an O vacancy with added 2 H near the interface of amorphous SiO2 on amorphous InGaZnO4, 1.3 Å into the amorphous InGaZnO4 from interface 1
functional: r2SCAN meta-GGA
remark: one site in one model; a lower structure may be missing; the passivant doesn't stay bonded at the defect; includes a wider rearrangement of the stack; an unsure charge correction; not checked against measurements
E_bind (>0 if bound) with respect to 2 separate H_i at 6.0 Å inside a-InGaZnO4, EF at the a-InGaZnO4 valence-band maximum: -0.40 eV
binding energy (positive if bound) relative to 2 separate atoms of interstitial H 6.0 Å into the amorphous InGaZnO4, Fermi level at mid-gap of amorphous InGaZnO4: -0.40 eV
binding energy (positive if bound) relative to 2 separate atoms of interstitial H 6.0 Å into the amorphous InGaZnO4, Fermi level at the CBM of amorphous InGaZnO4: -0.40 eV